DFT results

Q: What does r2SCAN meta-GGA give for an atomically thin sheet of InSiTe₃ (in-plane εxx = εyy = +1.5%)?
A: The E_vac − E_VBM is 5.6 eV.

Task: estimate the r²SCAN+D3(BJ) result for an atomically thin sheet of InTe.
Answer: E_vac − E_VBM 5.7 eV

Q: What does r2SCAN meta-GGA give for an atomically thin sheet of CrAsS₄ (lattice fixed to that of CrPS₄)?
A: The E_vac − E_VBM is 6.0 eV.

Q: What does HSE06 hybrid DFT give for a sheet of Ge2SeTe (+3% uniaxial strain along a shortest lattice vector) (remark: doubtful)?
A: The E_vac − E_VBM is 4.5 eV.

Q: What does HSE06 hybrid DFT give for a sheet of CoCrS2Br2?
A: The E_vac − E_VBM is 6.6 eV.

Task: estimate the DFT-LDA result for an atomically thin sheet of ZrSe₃ (in-plane εxx = εyy = +1.2%).
Answer: E_vac − E_VBM 5.4 eV

Task: estimate the r2SCAN meta-GGA result for a sheet of ZrSe2 (on the lattice of ZrS2).
Answer: E_vac − E_VBM 5.7 eV

Task: estimate the HSE06 hybrid DFT result for an atomically thin sheet of Ge₂Bi₂S₅.
Answer: E_vac − E_VBM 6.2 eV

Q: What does MS2 give for a sheet of GeBiSbTe4 (remark: doubtful)?
A: The E_vac − E_VBM is 5.2 eV.

Q: What does DFT (PBEsol) give for an atomically thin sheet of Sn₂GeSe₆ (in-plane εxx = εyy = +1%)?
A: The E_vac − E_VBM is 5.9 eV.